[r2SCAN] monoclinic Ba2O8Si3 (P21/c), (001) facet, outermost layer O, subsurface Ba, 2 O, BaSi, O, 2 O, Si, 2 O, Si, Si, 2 O, Si, 2 O, O, BaSi and O: occupied surface-state energy relative to the VBM = 1.98 eV, offset of the empty surface band minimum below the bulk CBM = 1.46 eV, mean of the two principal surface stresses (tension positive) = -0.5 N/m
[r2SCAN] melilite-type Ba2Ge2MgO7, (101) facet, outermost layer O (out of GeO), subsurface Ba, 2 O, Ge (out of GeO) and MgO: occupied surface-state energy relative to the VBM = 0.65 eV, mean of the two principal surface stresses (tension positive) = 0.0 N/m
[r2SCAN] tetragonal AsFMgSr (P4/nmm), (102) facet, outermost layer MgF, subsurface As: occupied surface-state energy relative to the VBM = 0.39 eV, mean of the two principal surface stresses (tension positive) = 1.1 N/m
[r2SCAN] monoclinic Ca7N9NbSi2 (P21/m), (101) facet, outermost layer N, subsurface Ca: occupied surface-state energy relative to the VBM = 0.24 eV, offset of the empty surface band minimum below the bulk CBM = 1.06 eV, mean of the two principal surface stresses (tension positive) = 1.3 N/m
[r2SCAN] normal spinel Mg2O4Ti, (110) facet, outermost layer a half layer of MgO2, subsurface MgTiO2: occupied surface-state energy relative to the VBM = 0.70 eV, offset of the empty surface band minimum below the bulk CBM = 0.20 eV, mean of the two principal surface stresses (tension positive) = -0.5 N/m
[r²SCAN+rVV10] α-HIO3, (001) facet, outermost layer O, subsurface O: occupied surface-state energy relative to the VBM = 0.11 eV, mean of the two principal surface stresses (tension positive) = -0.1 N/m
[r²SCAN+U] triclinic RbMnCl3·2H2O (P-1), (001) facet, outermost layer H, subsurface Cl: occupied surface-state energy relative to the VBM = 0.12 eV, mean of the two principal surface stresses (tension positive) = 0.3 N/m
[r2SCAN] triclinic K2O8S2 (P-1), (100) facet, outermost layer K, subsurface O: occupied surface-state energy relative to the VBM = 0.14 eV, mean of the two principal surface stresses (tension positive) = -0.3 N/m
[r2SCAN] gasparite-(La) (AsLaO4), (010) facet, outermost layer a half layer of O, subsurface O: occupied surface-state energy relative to the VBM = 0.20 eV, mean of the two principal surface stresses (tension positive) = 1.5 N/m
[r2SCAN] tetragonal F2Zn, (100) facet, outermost layer F, subsurface Zn: occupied surface-state energy relative to the VBM = 0.12 eV, mean of the two principal surface stresses (tension positive) = 0.9 N/m
[r²SCAN+rVV10] monoclinic C6H16Ag2Cl4N2 (P21/c), (10-2) facet, outermost layer 2 H (out of 3 H), subsurface C, H (out of 3 H) and Cl: occupied surface-state energy relative to the VBM = 0.18 eV, mean of the two principal surface stresses (tension positive) = -0.1 N/m
[r2SCAN] monoclinic ErLaS3 (P21/m), (100) facet, outermost layer S, subsurface Er (out of ErS), S (out of ErS) and LaS (remark: 4f levels left out): occupied surface-state energy relative to the VBM = 0.41 eV, mean of the two principal surface stresses (tension positive) = 0.3 N/m
[r²SCAN+rVV10] monoclinic SeSr4Te3 (P2/c), (010) facet, outermost layer Sr2Te2, subsurface Sr2TeSe: occupied surface-state energy relative to the VBM = 0.49 eV, mean of the two principal surface stresses (tension positive) = 0.6 N/m
[r2SCAN] KMnO4 (Pnma), (100) surface, ending in O over Mn, 2 O and KO: occupied surface-state energy relative to the VBM = 0.56 eV, mean of the two principal surface stresses (tension positive) = 0.2 N/m
[r2SCAN] Ca2BiVO6 (Cmc21), (130) surface, ending in CaO over O: occupied surface-state energy relative to the VBM = 0.29 eV, mean of the two principal surface stresses (tension positive) = -0.3 N/m
[r2SCAN] olivine-type Mg2SiS4 (Pnma), (121) surface, ending in S over 2 S: occupied surface-state energy relative to the VBM = 0.46 eV, offset of the empty surface band minimum below the bulk CBM = 0.32 eV, mean of the two principal surface stresses (tension positive) = 0.6 N/m